Calculated properties

We ran r²SCAN+rVV10 on NiGeTe4 (P2/m) and found that its Ni 3d partial density of states at the Fermi level per eV per Ni atom is 0.56, its Ge 4s partial density of states at the Fermi level per eV per Ge atom is 0.11, its Ge 4p partial density of states at the Fermi level per eV per Ge atom is 0.094, its Te 5s partial density of states at the Fermi level per eV per Te atom is 0.017 and its Te 5p partial density of states at the Fermi level per eV per Te atom is 0.64. We ran r²SCAN on Ba2MnTaS6 (Fm-3m) and found that its Ba 5d partial density of states at the Fermi level per eV per Ba atom is 0.034, its Mn 3d partial density of states at the Fermi level per eV per Mn atom is 0.39, its Ta 5d partial density of states at the Fermi level per eV per Ta atom is 0.084 and its S 3p partial density of states at the Fermi level per eV per S atom is 0.46. When YAuSi3 (P2/m) is calculated with r²SCAN, the Y 4d partial density of states at the Fermi level per eV per Y atom is 0.43, the Au 5d partial density of states at the Fermi level per eV per Au atom is 0.060 and the Si 3p partial density of states at the Fermi level per eV per Si atom is 0.18. We ran r²SCAN on BaPdSi2 (Pmmn) and found that its Ba 5d partial density of states at the Fermi level per eV per Ba atom is 0.38, its Pd 4d partial density of states at the Fermi level per eV per Pd atom is 0.18 and its Si 3p partial density of states at the Fermi level per eV per Si atom is 0.32. We ran r²SCAN on ordered Sr0.5Ca0.5PdAl2 (Amm2) and found that its Sr 4d partial density of states at the Fermi level per eV per Sr atom is 0.45, its Ca 3d partial density of states at the Fermi level per eV per Ca atom is 0.35, its Pd 4d partial density of states at the Fermi level per eV per Pd atom is 0.13 and its Al 3p partial density of states at the Fermi level per eV per Al atom is 0.43. When CaThB8 (Cmmm) is calculated with r²SCAN, the Ca 3d partial density of states at the Fermi level per eV per Ca atom is 0.20, the Th 6d partial density of states at the Fermi level per eV per Th atom is 0.32, the Th 5f partial density of states at the Fermi level per eV per Th atom is 0.23 and the B 2p partial density of states at the Fermi level per eV per B atom is 0.095. We ran r²SCAN on CaAgO2 (Pmma) and found that its Ag 4d partial density of states at the Fermi level per eV per Ag atom is 0.32, its Ca 3d partial density of states at the Fermi level per eV per Ca atom is 0.011 and its O 2p partial density of states at the Fermi level per eV per O atom is 0.24. When MnIrCuGa (F-43m) is calculated with r²SCAN, the Mn 3d partial density of states at the Fermi level per eV per Mn atom is 0.30, the Ir 5d partial density of states at the Fermi level per eV per Ir atom is 0.38, the Cu 3d partial density of states at the Fermi level per eV per Cu atom is 0.096, the Ga 4s partial density of states at the Fermi level per eV per Ga atom is 0.035 and the Ga 4p partial density of states at the Fermi level per eV per Ga atom is 0.20. When SrCa3Mg3 (Cmmm) is calculated with r²SCAN, the Sr 4d partial density of states at the Fermi level per eV per Sr atom is 0.93 and the Ca 3d partial density of states at the Fermi level per eV per Ca atom is 0.71. We ran r²SCAN on FeRh4Zn2Ge (P4/mmm) and found that its Fe 3d partial density of states at the Fermi level per eV per Fe atom is 0.26, its Rh 4d partial density of states at the Fermi level per eV per Rh atom is 0.18, its Zn 3d partial density of states at the Fermi level per eV per Zn atom is 0.007, its Ge 4s partial density of states at the Fermi level per eV per Ge atom is 0.022 and its Ge 4p partial density of states at the Fermi level per eV per Ge atom is 0.097. When Ti5NiSb3 (P6_3/mcm) is calculated with r²SCAN, the Ti 3d partial density of states at the Fermi level per eV per Ti atom is 0.91, the Ni 3d partial density of states at the Fermi level per eV per Ni atom is 0.52, the Sb 5s partial density of states at the Fermi level per eV per Sb atom is 0.009 and the Sb 5p partial density of states at the Fermi level per eV per Sb atom is 0.077. When FeCo7 (Immm) is calculated with r²SCAN, the Fe 3d partial density of states at the Fermi level per eV per Fe atom is 0.38 and the Co 3d partial density of states at the Fermi level per eV per Co atom is 0.77.